DFT results

Compound & Symmetry & Functional & Result & experimental value \\
\hline
CaSeO$_{4}$ & I4$_{1}$/a & optB86b-vdW & density 4.07 g/cm³; energy above competing phases -68 meV/atom & density = 3.93 g/cm³ (tetragonal) \\
Ba$_{2}$MnZn$_{2}$As$_{2}$O$_{2}$ & I4/mmm & r²SCAN & density 6.13 g/cm³; energy above competing phases 6 meV/atom; cohesive energy 3.96 eV/atom; states at Fermi level 0.05 per eV per atom & - \\
Ruddlesden-Popper Ba$_{2}$PbO$_{4}$ & - & r2SCAN+rVV10 & density 7.39 g/cm³; energy above competing phases -21 meV/atom; cohesive energy 5.00 eV/atom & density = 7.34 g/cm³ (tetragonal) \\
inverse perovskite Sc$_{3}$InN & - & revTPSS & density 5.00 g/cm³; states at Fermi level 0.47 per eV per atom & - \\
Dy$_{2}$Se$_{3}$ & Pnma & HSE06+D3 & density 8.10 g/cm³; energy above competing phases -86 meV/atom & - \\
VIr$_{2}$ & P-3m1 & r²SCAN & density 17.24 g/cm³; energy above competing phases 436 meV/atom; cohesive energy 6.44 eV/atom; states at Fermi level 0.85 per eV per atom & - \\
KAg2BiS3 & P-1 & r2SCAN+rVV10 & density 5.39 g/cm³; energy above competing phases 58 meV/atom; cohesive energy 3.24 eV/atom & - \\
BaGa$_{2}$As$_{2}$ & P2/m & r²SCAN & density 5.45 g/cm³; energy above competing phases 23 meV/atom; cohesive energy 3.48 eV/atom & BaGa2As2 (phase not stated): density = 5.53 g/cm³ (200 K, calculated from X-ray cell) \\
MnCu3Si8P12 & P1 & r²SCAN & density 3.22 g/cm³; energy above competing phases 33 meV/atom; cohesive energy 4.12 eV/atom; states at Fermi level 0.18 per eV per atom & - \\
Bi$_{2}$Ge$_{2}$S$_{5}$ & P-3m1 & vdW-DF-cx & density 5.84 g/cm³; energy above competing phases 43 meV/atom & - \\
BaGaGe & P63/mmc & r2SCAN+rVV10 & density 5.65 g/cm³; energy above competing phases -10 meV/atom; cohesive energy 3.77 eV/atom; states at Fermi level 0.45 per eV per atom & - \\
NaCl-type ScSb & - & r²SCAN & density 5.44 g/cm³; energy above competing phases -209 meV/atom; cohesive energy 4.41 eV/atom; states at Fermi level 0.14 per eV per atom & cohesive energy = 774 kJ/mol (heats of formation) \\